Crystal & Space group & System & Functional & Remark & Result \\
\hline
YAG (yttrium aluminium garnet) & Ia$\bar{3}$d, no. 230 & W$_{Al}$ defect, Wyckoff site 16a, coordination number 6 with O ligands, mean distance 1.92 Å, each chemical potential equal to the energy per atom of the pure element & r²SCAN with HSE06 band edges & not checked against measurements & formation energy with Fermi level in mid gap 4.17 eV; most stable charge with Fermi level in mid gap 2 e \\
surface reaction CCHCHCHCHC(ads) + O(ads) → CCHCHCCHC(ads) + OH(ads) on Ru(0001) & - & - & optB88-vdW//rev-vdW-DF2 & the same calculation in rev-vdW-DF2 missed its lab check & activation barrier from the separately adsorbed reactants 1.55 eV \\
adlayer of hfac on Ir(211) & - & 1.82 nm² cell, hfac: hexafluoroacetylacetonate & rev-vdW-DF2 & not checked against measurements & mean formation energy per adsorbate (0.5 per nm², against H2O(g), CH4(g), HF(g) and H2(g)) 7.69 eV; mean formation energy per adsorbate (1.1 per nm², against H2O(g), CH4(g), HF(g) and H2(g)) 7.65 eV; mean formation energy per adsorbate (1.6 per nm², against H2O(g), CH4(g), HF(g) and H2(g)) 7.81 eV; mean formation energy per adsorbate (2.2 per nm², against H2O(g), CH4(g), HF(g) and H2(g)) 7.97 eV; mean formation energy per adsorbate (2.7 per nm², against H2O(g), CH4(g), HF(g) and H2(g)) 8.36 eV \\
4H-SiC & P63mc & interstitial Ti, 4H polytype, charge +1, spin 3/2, about C3v symmetry, nucleus: Ti with 6 C at 2.12 to 2.34 Å and 6 Si at 2.22 to 2.47 Å, part of the defect and with the most spin & DD-PBE0 on HSE06 geometries & not checked against measurements & quadrupole coupling eQVzz/h of ⁴⁷Ti 9.57 MHz \\
diamond cubic Si & Fd-3m & Pt on Si's site next to interstitial F, charge -1, C1 but nearly Cs symmetry, atom: the defect's F, with 1 Si as neighbours & DFT-r2SCAN & further local modes may be missing & single-atom (Einstein) wavenumber (stiffest axis, with all other atoms held) 605 cm-1; single-atom (Einstein) wavenumber (middle axis, with all other atoms held) 198 cm-1; single-atom (Einstein) wavenumber (softest axis, with all other atoms held) 129 cm-1 \\
anion dissociation (GaHI$_2$⁻ → GaI$_2$⁻ + H, gas phase) & - & - & ωB97M-V//ωB97X-D3(BJ) & not checked against measurements & dissociation energy at 0 K 1.42 eV \\
non-crystalline In$_2$O$_3$ & - & O atom (bonded to 4 In; 2.87 Å from the defect) at interstitial H (charge +1; as a hydroxyl; nearest metals In at 2.6 Å, In at 2.8 Å, In at 2.9 Å, In at 3.2 Å and In at 3.3 Å) & DFT-r2SCAN & such values missed their lab check; a learned potential made the glass & quadrupole coupling C_Q of ¹⁷O -2.17 MHz; field-gradient asymmetry η 0.50 \\
isolated system of one neutral sulfur atom and one neutral chlorine atom & - & lowest-lying state found, classical elastic scattering, repulsive part of the interaction, vs. relative kinetic energy & scalar-relativistic r²SCAN & not checked against measurements & momentum-transfer cross section (at 100 eV) 3.26 Å²; momentum-transfer cross section (at 300 eV) 1.84 Å²; momentum-transfer cross section (at 1000 eV) 0.800 Å²; momentum-transfer cross section (at 3000 eV) 0.342 Å² \\
cobalt disilicide & Fm$\bar{3}$m, no. 225 & suspended (110)-oriented film, 0.75 nm in thickness,, 4 atomic planes, ordered array of 5 H adatoms per nm² on the upper surface, at 300 K, current flow in the [001] direction & DFT-r2SCAN & not checked against measurements & ballistic conductance per width (Fermi level shifted by -0.2 eV) 4.56 G₀/nm; ballistic conductance per width (Fermi level shifted by -0.1 eV) 5.06 G₀/nm; ballistic conductance per width (Fermi level shifted by +0.1 eV) 4.31 G₀/nm; ballistic conductance per width (Fermi level shifted by +0.2 eV) 3.75 G₀/nm \\
gaseous AsF & - & name: arsenic monofluoride & PBE0-D3(BJ)//ωB97X-D3(BJ) & not checked against measurements & vertical ionization energy 9.50 eV; adiabatic ionization energy 9.40 eV; vertical electron affinity 0.88 eV; adiabatic electron affinity 0.98 eV; anion vertical detachment energy 1.07 eV \\
HfO$_2$($\bar{1}$11) (monoclinic, hydroxylated, 2.3 terminal OH nm⁻² + 2.3 bridging OH nm⁻²) & - & Br atom (in Br3Hf; bonded to Hf, and to Hf of the surface; Br-Hf 2.75 Å, Br-surface Hf 2.88 Å) of the adsorbed product of the step O-H* + HfBr4 → O-HfBr3* + HBr, 0.76 nm⁻² coverage & PBEsol ΔSCF on r²SCAN+rVV10 geometries & its lab check passed, but had no case like this; the product may have lower forms & core-level Br 3d5/2 binding energy (from the vacuum level of the adsorbate-free surface, calibrated to one measured line) 73.75 eV \\
alpha-aluminum(III) oxide & R$\bar{3}$c, no. 167 & Cd$_{Al}$ defect, charge state -1, free-carrier scattering neglected, defect concentration 1 × 10²⁰ cm⁻³, directionally averaged & PBEsol (partly with r²SCAN force constants) + T-matrix and Boltzmann transport & the same calculation in r2SCAN missed its lab check on dopants that give free carriers; may not be converged in the phonon mesh & lattice thermal conductivity at 300 K (with only the defect's mass change) 28.4 W/(m K) \\
pristine Co(0001) & - & ordered monolayer of the amine C18H39N (R-NH2 → RNH2*, R = octadecyl), 1-molecule cell, 3.81 molecules/nm² & r²SCAN+rVV10 on rev-vdW-DF2 geometries & not checked against measurements & reaction energy per molecule (from the uncoated surface and the gas, negative if favourable) -2.37 eV; work function of the uncoated surface 5.11 eV \\
α-quartz silicon(IV) oxide & - & (N$_{O}$–Cu$_{i}$) defect complex, charge 0, atom: Si with 3 O at 1.63 to 1.64 Å and 1 N at 1.66 Å, 1.7 Å from the defect & DFT-r2SCAN & - & Bader charge of Si (ground state) 3.22 e; change in the Bader charge of Si (from the perfect crystal) -0.04 e \\
fcc Rh(111)/Ta-terminated rocksalt TaN(111)/fcc Rh(111) heterostructure with a TaN thickness of 15 atomic planes & - & bottom-to-top order, 4:3:4 commensurate interface supercell (surface cells per layer), max. strain 0.1%, layer-to-layer twist of close-packed rows 30°, then 30°, top electrode twinned with respect to the bottom one & r²SCAN + Landauer transport & this method missed its lab check on sharp joins of pure metals; an idealized interface; it has moments that may be an artifact; a lower structure may exist & specific resistance 1.86 fΩ m²; mean electron reflection probability 80.4 %; Landauer conductance per area 0.4334 ×10¹⁵ S/m² \\
the reaction MoO2(NH)Cl2* → MoO2Cl2* + NH* on Mo/N-terminated β-Mo2N(001) & - & - & RPBE//rev-vdW-DF2 & - & activation barrier from the adsorbed reactant 1.64 eV \\
tetragonal germanium(IV) oxide & - & Al$_{Ge}$ defect, charge 0, spin 1/2, about Cs symmetry, nucleus: Al with 6 O at 1.83 to 1.97 Å, part of the defect, 1.97 Å from the atom with the most spin & DD-PBE0 on HSE06 geometries & the isotropic part lacks core polarization & isotropic ²⁷Al hyperfine coupling a -14.1 MHz; axial ²⁷Al hyperfine coupling b (A∥ = a + 2b) 0.95 MHz \\
Al$_3$Li & Pm$\bar{3}$m, no. 221 & off-center Cl_Li & PBEsol + defect scattering theory & not checked against measurements & residual resistivity in the dilute limit 8.91 μΩ cm per at.% \\
reaction Al(dmap)Cl2* → AlCl2* + dmap* on Al-terminated θ-CuAl2(001) & - & dmap: 1-dimethylamino-2-propoxide & RPBE//rev-vdW-DF2 & - & activation barrier from the adsorbed reactant 1.45 eV; energy of the transition state relative to the gas-phase reactant 0.98 eV \\
Si-terminated PtSi(011) slab (axes b < a < c) carrying adsorbed SiCl$_2$F & - & - & RPBE//rev-vdW-DF2 & the same calculation in rev-vdW-DF2 missed its lab check & formation energy (against HF(g), SiH4(g), HCl(g) and H2(g)) -3.01 eV \\
amorphous In-Ga-Zn-O (In:Ga:Zn = 10:1:1) & - & O atom (bonded to 4 In at 2.08 to 2.24 Å), defect-free quenched configuration #4 & DFT-r2SCAN & such values missed their lab check; a learned potential made the glass & quadrupole coupling C_Q of ¹⁷O -3.35 MHz; field-gradient asymmetry η 0.04 \\
intact H$_2$ molecule in the interstitial space of amorphous In–Ga–Zn oxide (In/Ga/Zn = 4/1/1) & - & mean over sites beside voids & DD-PBE0 + transition-state theory with r²SCAN prefactors & a learned potential made the glass; not checked against measurements & log10 of the lowest-barrier hop's rate per second (charge 0, H2 moves to another place, at 100 °C) -1.0; log10 of the lowest-barrier hop's rate per second (charge 0, H2 moves to another place, at 250 °C) 2.8; log10 of the lowest-barrier hop's rate per second (charge 0, H2 moves to another place, at 400 °C) 4.9 \\
SiH3(NMe2) adsorbed on β-Si3N4(0001) with 6.0 OH and 6.0 NH per nm² & - & coverage 0.67 per nm², intact & rev-vdW-DF2//r²SCAN+rVV10 & not checked against measurements; the surface is metastable, as it has a lower form & adsorption energy (negative if bound) -0.68 eV \\
indium monophosphide & F$\bar{4}$3m, no. 216 & slip by 1/6[11$\bar{2}$] on the (111) plane, cut through the narrowly spaced double layer, i.e. the glide set & DFT-r2SCAN & - & slip vector length 2.412 Å \\
glassy Si$_2$N$_2$O & - & reaction Si-O + HF → Si-F + H-O of one molecule with one Si-O bond, a single typical 1.64 Å bond between the attacked Si (bound to 1 O, 3 N) and the leaving O (bound to 2 Si, bond angle 122°) & rev-vdW-DF2 on r²SCAN+rVV10 geometries & barely checked against measurements; a learned potential made the glass; other bonds change too; probably about 0.2 eV too low, to judge by coupled cluster on molecules; the highest of 2 saddles; the attacked bond doesn't fully break; a higher saddle may lie on the way & transition-state energy (relative to the free gas and the empty glass) 1.46 eV; activation barrier (from the molecule's lowest state beside the bond) 1.36 eV \\
monoclinic ZrO2 & P21/c & interstitial Ni & DD-RSH-CAM & a lower state may be missing; less sure for a partly filled d or f shell; this method missed its lab check & transition level above valence band (+2/+1) 4.03 eV; transition level below conduction band (+2/+1) 2.26 eV; transition level above valence band (+1/0) 5.73 eV; transition level below conduction band (+1/0) 0.56 eV \\
the reaction SiH2CH3* → SiHCH3* + H* on Si-terminated Mo3Si(110) & - & - & harmonic transition-state theory on rev-vdW-DF2 & this method missed its lab check on barriers & log10 of the forward rate constant in s⁻¹ (200 °C) 11.7; log10 of the forward rate constant in s⁻¹ (300 °C) 12.0; log10 of the forward rate constant in s⁻¹ (400 °C) 12.2 \\
V_O with 2 added F near the a-SiO$_2$/a-InGaZnO$_4$ interface & - & a-SiO$_2$ side of interface 1, d = 1.6 Å & DFT-HSE06 & one site in one model; not checked against measurements & binding energy (positive if bound) relative to 2 separate atoms of interstitial F 3.8 Å into the amorphous SiO2 (Fermi level at mid-gap of amorphous InGaZnO4) 3.28 eV; binding energy (positive if bound) relative to 2 separate atoms of interstitial F 3.8 Å into the amorphous SiO2 (Fermi level at the CBM of amorphous InGaZnO4) 3.28 eV \\
a-InGaO (In:Ga = 2:1) & - & O atom (bonded to 3 In and 1 Ga; 2.97 Å from the defect) at an O vacancy holding two H (charge +2; as one H on metal and a hydroxyl; the missing O was bonded to 4 In; nearest metals In at 2.1 Å, In at 2.2 Å, In at 2.3 Å, In at 2.6 Å and In at 3.6 Å) & DFT-r2SCAN & such values missed their lab check; a learned potential made the glass & quadrupole coupling C_Q of ¹⁷O 2.10 MHz; field-gradient asymmetry η 0.56 \\
RuAl(110) (clean surface) & - & O atom (bonded to H and C, and to Ru of the surface) of intact adsorbed acetic acid, 1.00 nm⁻² coverage & PBEsol ΔSCF on r²SCAN+rVV10 geometries & not checked against measurements & core-level O 1s binding-energy shift (relative to O bonded to H and C in gaseous AcOH, after adding the adsorbate-free surface's work function) -2.08 eV \\
GaSb & F-43m & slip by 1/6[11-2] on (111), in the glide set, with 2×10²⁰ free holes per cm³ & DFT-r2SCAN & not checked against measurements & unstable stacking fault energy (relaxed only along the normal) 1064 mJ/m²; fraction of the slip at the energy's maximum (relaxed only along the normal) 0.5; greatest restoring stress (relaxed only along the normal) 13.78 GPa; fault energy after the whole slip (relaxed only along the normal) 46.1 mJ/m² \\
wurtzite AlN with Ca on 8.33% of the cation sites and Si on 8.33% of the cation sites & - & stress-free, one quasi-random Al40Ca4Si4N48 cell & DFT-HSE06 & the same calculation in r2SCAN+rVV10 missed its lab check & optical permittivity perpendicular to c 4.25; optical permittivity along c 4.41 \\